PET-OMat-S (machine-learned potential) run on ordered Cs₀.₅K₀.₅Br (P-3m1), +1.5% biaxial strain in the (0001) plane (remark: without LO-TO splitting) finished: maximum zone-center phonon frequency (no LO-TO splitting) = 113 cm⁻¹
PBE+D3(BJ) run on AlB₃N₂P₂ (P3m1), +2.4% biaxial strain in the (0001) plane, other dimensions held (remark: doubtful) finished: E_strained − E_unstrained = 20.44 meV per atom